{"formula": "Y3MnO6", "sg": "P21/c", "xc": "r2SCAN+U", "ΔEf [eV atom⁻¹]": -3.39}